Simulation summary

Task: estimate the DFT (r2SCAN) result for a neutral Sc-on-Te antisite (next to 3 Cu and 2 Sc) in CsSc3Cu2Te6 in C2/m (36-atom cell) (remark: doubtful: the moment doesn't fit the electron count, so bands are partly filled on this k-mesh).
Answer: theoretical gap between filled and empty levels 0.000 eV

Task: estimate the hybrid DFT (HSE06) result for Ir substituting for Pt in YPt2B in P3212 (1 in 18).
Answer: theoretical gap between filled and empty levels 0.000 eV

Task: estimate the DFT (r2SCAN) result for the Mn$_\text{W}$ defect in scheelite-type strontium tungstate (site fraction 1/8).
Answer: theoretical gap between filled and empty levels 0.404 eV

Q: What does DFT (LDA) give for the Ge$_\text{Sn}$ defect in antiperovskite SnCa$_{3}$O (site fraction 1/8)?
A: The theoretical gap between filled and empty levels is 0.000 eV.

Q: What does DD-r²SCANH give for the Cu$_\text{i}^{0}$ defect in NaO (sodium peroxide) in P6$_{3}$/mmc, No. 194 (cell size N$_{atoms}$ = 32)?
A: The theoretical gap between filled and empty levels is 3.704 eV, the net spin moment of the cell is 1 μB and the largest spin moment on one atom is 0.472 μB.

Task: estimate the hybrid DFT (HSE06) result for pseudolyonsite (copper(II) orthovanadate) (remark: not the ground state).
Answer: theoretical gap between filled and empty levels 2.585 eV and largest spin moment on one atom 0.742 μB

Task: estimate the HISS result for PtSnSe$_{4}$ in P$\bar{3}$m1, No. 164.
Answer: theoretical gap between filled and empty levels 0.158 eV

Task: estimate the WC result for the Al$_\text{Ga}$ defect (next to 3 P and 1 Sb) in Ga$_{4}$In$_{2}$P$_{3}$Sb$_{3}$ in P3m1, No. 156 (with 25% aluminum).
Answer: theoretical gap between filled and empty levels 0.000 eV